Simulation summary

1. Cu3CdZn2O6 (P3m1): PBEsol (remark: doubtful; without LO-TO splitting) top zone-centre optical mode 571 cm^-1